DFT results

[PBEsol] Al₂CuCo₂ in I4/mmm, (110) surface, slab thickness = 4.0 Å: surface energy σ = 1.82 J m-2
[r2SCAN] Sn₃Si₆C in Imm2, (010) surface, slab thickness = 5.9 Å: surface energy σ = 1.07 J m-2
[MS0] Zn₄Ni₂Y in I4/mmm, (101) surface, slab thickness = 11.7 Å (remark: doubtful: it includes the strain energy of another functional's geometry): surface energy σ = 1.68 J m-2
[HSE06] Nb6CN2 in P-31m, (10-10) surface, 4.6 Å film (remark: doubtful: it includes the strain energy of another functional's geometry): surface energy σ = 2.71 J m-2